## CaRhN in P4/mmm
PET-MAD-S 1.6 (machine-learned potential) results
C44: 29.70 GPa
ν (Hill average): 0.329